Calculated properties

In₄Pt₄Co₄Zr₃Hf in P4̄3m, ++−− spin pattern; DFT-HSE06 (remark: doubtful); total energy relative to the calculation initialised with parallel magnetic moments: 0.584 meV per Co atom
hafnium iridium antimonide (HfIrSb) in P4̄2m; optPBE-vdW; formation enthalpy: -0.6 eV/atom
platinum mercury fluoride (PtHgF₆) in R3̄; TASK; average electron effective mass: 1.96 m_e
chromium indium phosphide (Cr₆InP) in Pm3̄, cell parameters taken from Cr₆AlP; SevenNet-l3i5 (machine-learned potential); speed of sound (longitudinal, polycrystalline): 7.783 km/s; S-wave velocity of the polycrystalline material: 3.171 km/s; Debye temperature from elastic wave velocities: 472.6 K
PO2 in P21/c; DD-r2SCANH; calculated Eg: 8.0 eV
C₅₆H₆₂Sn₂ in P1̄; r2SCAN+D3(BJ) (remark: doubtful: it includes the strain energy of another functional's geometry); formation enthalpy: -0.1 eV/atom
Co4Pt5In in P4/mmm; DFT-PBEsol; unit cell dimension a: 2.733 Å; c-axis lattice parameter: 18.46 Å; crystallographic density Dx: 15.97 g/cc; average distance from each atom to its closest neighbor: 2.634 Å
Ga3AlBSb5 in R3m, +2% biaxial strain in the (0001) plane; DFT-r2SCAN; volume per atom: 28 Å³/atom
La₂AgAuSn₄ intermetallic in Amm2, cell parameters taken from La₂AgAuGa₄; DFT-r2SCAN; density of states N(E) averaged over approximately EF ± 0.2 eV: 0.410 states/eV per atom
cadmium bismuth oxide (CdBi₂O₆) in P3̄1m; DFT (LDA) (remark: doubtful: it includes the strain energy of another functional's geometry); formation enthalpy: -1.1 eV/atom
Sr2YScCu4Zn4 in C2/m, on the lattice of Sr2YScAu4Zn4; BLYP; density of states N(E) averaged over approximately EF ± 0.4 eV: 0.752 states/eV per atom
In₂GeS in Pmn2₁, external pressure of 1.5 GPa; r2SCAN+D3(BJ); calculated Eg: 0.0 eV